{"formula": "ZnCd5SSe5", "sg": "P3m1, #156", "xc": "r2SCAN", "E_form [eV per atom]": -0.7}
{"formula": "SnGe2SeTe2", "sg": "Cm, #8", "case": "+1.5% [010] uniaxial strain, lateral dimensions fixed", "xc": "LDA", "energy relative to the unstrained structure [meV atom⁻¹]": 1.858, "uniaxial tensile stress (negative in compression) [GPa]": 1.495}
{"formula": "Sc2Pt6B", "sg": "Fm-3m", "xc": "PBEsol", "mean atomic volume [Å³/atom]": 15}
{"formula": "WCo4Al5", "sg": "P4/mmm", "xc": "r2SCAN", "density ρ [g/cm³]": 7.616, "nearest-neighbor distance averaged over all atoms [Å]": 2.472, "lattice parameter a [Å]": 2.803, "cell parameter along the c axis [Å]": 15.38, "average nearest-neighbor distance at the 8-coordinate W site [Å]": 2.806}
{"formula": "Sn3Si", "sg": "Imm2, #44", "case": "at a pressure of 1 GPa", "xc": "SevenNet-l3i5+D3(BJ) (machine-learned potential)", "mean atomic volume [Å³/atom]": 30}
{"formula": "Hg3ZnMg2Sr2Si4", "sg": "Cm, #8", "case": "fixed Sr2Mg2ZnCu3Si4 cell", "xc": "PBEsol", "density of states within about 0.4 eV of the Fermi energy [states/eV per atom]": 0.178, "shear modulus (VRH average) [GPa]": 44.40, "VRH Young's modulus [GPa]": 117.4, "VRH Poisson's ratio": 0.322, "polycrystalline longitudinal sound velocity [km/s]": 4.707, "transverse elastic wave velocity in the polycrystal [km/s]": 2.411}
{"formula": "Ga4Ni5Mn", "sg": "P4/mmm, #123", "xc": "MACE-MPA-0 (machine-learned potential)", "c44 [GPa]": 81.85, "VRH Poisson's ratio": 0.406}
{"formula": "GaRu3Ge2", "sg": "P6/mmm, #191", "case": "P6/mmm ordering, 30% unlike pairs", "xc": "PBEsol", "density of states within about 0.4 eV of the Fermi energy [states/eV per atom]": 1.195}
{"formula": "In6GaP7", "sg": "R3", "xc": "evGW0@r²SCAN", "calculated band gap [eV]": 1.5}
{"formula": "C4H9Sb7", "sg": "P2_1/m, #11", "xc": "r²SCAN+D3(BJ)", "nearest-neighbor distance averaged over all atoms [Å]": 1.616}
{"formula": "PbCd4Te5", "sg": "R-3m, #166", "xc": "PET-OMat-S (machine-learned potential)", "E_form [eV per atom]": -0.3}
{"formula": "Cu2CaSe2", "sg": "P-3m1, #164", "xc": "v2-sregTM", "conduction-band effective mass [m₀]": 0.13}
{"formula": "AlNiMnNb", "sg": "F-43m, #216", "case": "fixed NbMnIrAl cell", "xc": "MACE-MPA-0 (machine-learned potential)", "shear modulus (VRH average) [GPa]": 43.30, "VRH Young's modulus [GPa]": 112.7, "c11 [GPa]": 125.6, "c12 [GPa]": 78.86, "c44 [GPa]": 65.34, "VRH Poisson's ratio": 0.301}
{"formula": "C4H3Cl2NS", "sg": "P2_1/c, #14", "case": "at a pressure of 3 GPa", "xc": "HSE06+D3(BJ)", "lowest q = 0 optical phonon frequency ν_opt (minus sign if imaginary) [1/cm]": 25.70}
{"formula": "MgCu5", "sg": "P-62m", "xc": "OFR2", "E_form [eV per atom]": 0.0}
{"formula": "Hf3SSe3Te2", "sg": "P3m1, #156", "xc": "r²SCAN+rVV10", "E_form [eV per atom]": -1.4}
{"formula": "Mo2TiSi3Ge3", "sg": "C2, #5", "xc": "r2SCAN", "calculated band gap [eV]": 0.0}
{"formula": "disodium hexafluoroiridate (Na2IrF6)", "sg": "P-31m, #162", "case": "at a pressure of 15 GPa", "xc": "r2SCAN", "remark": "doubtful: the run may have ended in a false, metastable or unconverged electronic or spin state", "lattice parameter a [Å]": 5.249, "cell parameter along the c axis [Å]": 4.099, "density ρ [g/cm³]": 5.979, "ΔV/V0 [%]": -17.63}
{"formula": "HgZnSn2Sb4", "sg": "Ama2", "xc": "HSE06", "calculated band gap [eV]": 0.0}
{"formula": "Li2Cu2CrTe4", "sg": "C2/m", "xc": "PET-OMat-S (machine-learned potential)", "lowest q = 0 optical phonon frequency ν_opt (minus sign if imaginary) [1/cm]": 52.73}
{"formula": "Al2Ga3InN6", "sg": "R3, #146", "xc": "PBEsol+D3", "direction-averaged hole mass mh (harmonic mean) [m₀]": 0.532}
{"formula": "Ag3RbCl6", "sg": "Cmmm, #65", "xc": "PET-MAD-S 1.6 (machine-learned potential)", "lowest q = 0 optical phonon frequency ν_opt (minus sign if imaginary) [1/cm]": -70.51}
{"formula": "BiZn2SbO6", "sg": "R-3, #148", "xc": "GW (G0W0 from r²SCAN)", "calculated direct band gap [eV]": 3.904, "median photon energy of the optical transitions [eV]": 8.614}
{"formula": "Al3P2Sb", "sg": "Immm, #71", "xc": "r2SCAN", "E_form [eV per atom]": -0.2}